Computed values

With r2SCAN+rVV10, we obtain for the reaction TiCl3* → TiCl2* + Cl* (further dissociation; following TiCl4 → TiCl3* + Cl*; the grafted Ti is bonded to four Ta of the surface) on Ta(110) surface, no adsorbates or surface termination groups (A = 1.23 nm² per surface cell) a q_B(reacting Ta, TS) of 0.02 e, a q_B(reacting Ti, TS) of 0.96 e and a q_B(reacting Cl, TS) of -0.76 e.